Ru2CuNi [P4mm] (on the lattice of Ru2PtNi) was studied in r²SCAN, where its ab-plane electron-phonon resistivity at 300 K equals 16.59 μΩ cm, its c-axis ρe-ph at 300 K equals 24.48 μΩ cm, its dimensionless electron–phonon coupling λel-ph equals 0.513 and its electron MFP at 300 K equals 4.042 nm.
Li2CaSiSe4 [I-4, No. 82] was studied in HSE06, where its lowest zone-center optical phonon frequency (negative if imaginary) equals 58.86 cm-1.
Within PET-MAD-S 1.6 (machine-learned potential), KAg2AlF6 [Fm-3m, No. 225] is found to have a lowest zone-center optical phonon frequency (negative if imaginary) of -159.8 cm-1.
Within optB86b-vdW, Zn2As2O7 [C2/m, No. 12] is found to have a calculated Eg (direct) of 2.493 eV.